r²SCAN+rVV10 predicts that polar orthorhombic (Pca21) HfO2 with La on 3.12% of the cation sites and F on 1.56% of the anion sites (no applied stress, one quasirandom Hf31LaO63F supercell, single-domain homogeneous reversal, Pbcm-mediated, O crossing from one side of the cation planes to the other) has a volume per cation site (at the transition state) of 32.78 Å³ and a computed band gap (at the transition state) of 4.75 eV.